TiZr3S4Se4 [P3m1] by r²SCAN+D3(BJ) => effective mass of electrons 0.60 m₀
BaReF6 [R-3, No. 148] by HLE17 (remark: doubtful) => effective mass of electrons 7.18 m₀
SbCl5 [P63/mmc, No. 194], under 0.5 GPa pressure by r²SCAN+D3(BJ) => effective mass of electrons 0.41 m₀
MgTe [F-43m] by GLLB-SC (remark: doubtful) => effective mass of electrons 0.21 m₀
BaPbTe2 [P4/mmm, No. 123] by DFT (r2SCAN) => effective mass of electrons 0.17 m₀
LiAgB2S4 [I-4, No. 82] by DFT (r2SCAN) => effective mass of electrons 0.44 m₀
Ga4Al3N7 [R3m, No. 160] by DFT (r2SCAN) => effective mass of electrons 0.36 m₀
Li6TaBiO8 [Fmm2], -1% uniaxial strain along [010] by DFT (PBEsol) => effective mass of electrons 0.97 m₀